First-principles data

## ScHfTaO6 [No. 102], (100) facet, 9.6 Å thick layer
MS0 results
electron affinity: 3.9 eV